At the HSE06 level, Ge on Zr's site in HfZrO4 in Cmmm shows a distance from the Ge atom to its nearest neighbour, O (charge +2) of 1.80 Å, a displacement of the Ge atom from the lattice site (charge +2) of 0.32 Å, a distance from the Ge atom to its nearest neighbour, O (charge +1) of 1.87 Å, a displacement of the Ge atom from the lattice site (charge +1) of 0.16 Å, a distance from the Ge atom to its nearest neighbour, O (charge -2) of 2.16 Å and a displacement of the Ge atom from the lattice site (charge -2) of 0.04 Å.
According to HSE06, Ge on Ce's site in ceria (CeO2) in Fm-3m (remark: this charge state isn't settled) has a distance from the Ge atom to its nearest neighbour, O (charge 0) of 1.81 Å, a displacement of the Ge atom from the lattice site (charge 0) of 0.00 Å, a distance from the Ge atom to its nearest neighbour, O (charge -2) of 2.14 Å and a displacement of the Ge atom from the lattice site (charge -2) of 0.42 Å.
At the HSE06 level, Ge on Zr's site in Pb2ZrTiO6 in R3m (remark: this charge state isn't settled) shows a distance from the Ge atom to its nearest neighbour, O (charge +4) of 1.82 Å, a displacement of the Ge atom from the lattice site (charge +4) of 0.18 Å, a distance from the Ge atom to its nearest neighbour, O (charge +2) of 1.73 Å, a displacement of the Ge atom from the lattice site (charge +2) of 0.58 Å, a distance from the Ge atom to its nearest neighbour, O (charge 0) of 1.84 Å and a displacement of the Ge atom from the lattice site (charge 0) of 0.19 Å.